DFT results

Ca2Pt3Sn (R-3m), Pd_Pt, 1 in 12 / PBEsol+DMFT / largest lasting moment of a d shell in the paramagnet: 0.012 μB / largest instantaneous moment of a d shell: 0.611 μB
Pt2Cu (Pnma), (001) surface, 8.1 Å film / MEAM (force field) / surface energy: 1.72 J/m2
GdIS (Pmmn), ultrathin sheet, 2 layers / rVV10+SOC / ionization potential: 6.35 eV
LaTaN2O (Fmm2), Si substituting for N (6-fold site), 1 in 16 / N12 (remark: doubtful: it includes the strain energy of another functional's geometry) / substitution energy: 5.50 eV
InNaSe2(11-20) (R-3m), 7.9 Å film / PBE0@PBE / ionization potential: 6.37 eV
ThCr2Si2-type As2BaRu2(1 0 1), 11.8 Å film / DFT (PBEsol) / density of states within about 0.2 eV of the Fermi level: 0.651 states/eV per atom
V8W5 (R-3m), neutral v_W (6-fold site), 52-atom cell / r2SCAN meta-GGA / density of states within about 0.4 eV of the Fermi level: 0.866 states/eV per atom
ullmannite-type BiIrTe(0 0 1), 9.8 Å film / HSE12 / electron affinity: 4.40 eV
AgCuF6 (R-3), (11-20) surface, 7.9 Å film / DFT (PBEsol) / ionization potential: 8.95 eV
Ag3Ba2GaIn4 (P-4m2), neutral V_Ag (4-fold site), 30-atom cell / r2SCAN meta-GGA / density of states within about 0.4 eV of the Fermi level: 0.513 states/eV per atom
Mg3YZn3(0001) (P63/m), 4.5 Å film / r2SCAN+D3(BJ)-ATM / work function: 3.96 eV
TaNbW2C3 (R3m), neutral Ta vacancy, 28-atom cell / DFT (PBEsol) / density of states within about 0.4 eV of the Fermi level: 0.385 states/eV per atom
Al2Sr(11-20) (P6/mmm), 11.6 Å film / DFT-LDA / work function: 3.88 eV
Cu2STe (I-42d), (110) surface, 7.7 Å film / r2SCAN meta-GGA / surface energy: 0.45 J/m2
MoNbS2Se2 (Cm), ultrathin sheet, 2 layers / DFT-LDA (remark: doubtful) / work function: 5.82 eV
Co3Fe4 (I4/mmm) / DFT (PBEsol) / volume: 11.0 Å³/atom
BiBrCa4Te2 (I4/mmm) / DFT (PBEsol) (remark: doubtful) / electron effective mass: 0.35 m_e
Ti3Nb2 (I4/mmm), (001) surface, 21.8 Å film / r2SCAN meta-GGA / surface energy: 1.72 J/m2
Ta5Ga2C3 (R-3m) / r2SCAN meta-GGA / formation energy: -0.65 eV/atom
Fe4CoNi11 (P4/mmm), Pd substituting for Ni (site 1 of 4), 4.55% Pd / DFT (PBEsol) / lattice constant a: 3.501 Å / lattice constant c: 14.06 Å / mean distance from the doped site to its 12 nearest neighbours: 2.516 Å / change in volume per atom: 1.609 %
AlZnZr2(1 0 0) (I4/mmm), 8.6 Å film / r2SCAN meta-GGA / work function: 3.79 eV
Al12BaPt2Sr (I4/mmm) / PET-MAD-S 1.6 (machine-learned potential) / volume: 20.3 Å³/atom
CoGePd (P-62m), Mn_Co, 1 in 9 / r2SCAN meta-GGA (remark: not the ground state; doubtful: the cells may differ in a second way, such as a distortion that only some of them made, so their differences needn't come from the stated change) / lattice constant a: 6.847 Å / lattice constant c: 3.024 Å / mean distance from the doped site to its 13 nearest neighbours: 2.791 Å / change in volume per atom: 0.898 %
InS (Pnnm), Hg_In, 1 in 16 / r2SCAN meta-GGA / lattice constant a: 4.490 Å / lattice constant b: 10.80 Å / lattice constant c: 3.978 Å / mean distance from the doped site to its 4 nearest neighbours: 2.690 Å / change in volume per atom: -2.856 %
Nb3Si2 (P4/mbm), Fe_Nb (4-fold site), 16.7% Fe / BEEF-vdW / density of states within about 0.4 eV of the Fermi level: 0.636 states/eV per atom / spin polarisation near the Fermi level: -11.36 % / net spin moment of the cell: 2.193 μB / largest spin moment on one atom: 2.165 μB
Al4Li3Mg (P-4m2), neutral Mg_Al (next to 4 Al and 8 Li), 32-atom cell, from the pure elements / r2SCAN meta-GGA / formation energy: 0.10 eV
BaGa2Ir (P63/mmc), Pb_Ga, 1 in 16 / r2SCAN+rVV10 / substitution energy: 0.59 eV
In5LaRh6(0 1 0) (Cmmm), 20.4 Å film / HISS / computed band gap: 0.00 eV
Ge2Mo (P6222) / DFT-LDA (remark: doubtful: it includes the strain energy of another functional's geometry) / formation energy: -0.20 eV/atom
Al5NiPt3 (P3m1), Pb_Al (site 4 of 5), 1 in 20 / MS-PBEl / density of states within about 0.4 eV of the Fermi level: 0.519 states/eV per atom
MgZnS2 (P3m1), Au substituting for Mg, 1 in 9 / DFT-LDA / net spin moment of the cell: 0.964 μB / largest spin moment on one atom: 0.229 μB
Br6GePb2 (P-31m) / GLLB-SC / hole mass (harmonic mean over directions): 1.091 m_e